DFT results

With ωB97M-V//ωB97X-D3(BJ), we obtain for gaseous dmap (name: 1-dimethylamino-2-propoxyl radical) (remark: not checked against measurements) a vertical ionization potential of 8.11 eV, an ionization energy (adiabatic, cation rearranged) of 4.77 eV, an EA (vertical) of 1.55 eV and a VDE of the anion of 2.06 eV.